rev-vdW-DF2 run on ScSbSe3 in R3m, two-dimensional structure, 1 ML finished: cleavage energy = 0.37 J/m²
PET-OMat-S+D3(BJ) (machine-learned potential) run on zirconium tin sulfide ZrSnS4 in C2/c, two-dimensional structure, 1 ML finished: cleavage energy = 0.36 J/m²
LDA run on indium lead fluoride In2PbF4 in I4/mmm, two-dimensional structure, 3 layers thick finished: cleavage energy = 0.49 J/m²
HSE06+D3 run on BSe in R3m, sheet, 1 layer finished: cleavage energy = 0.22 J/m²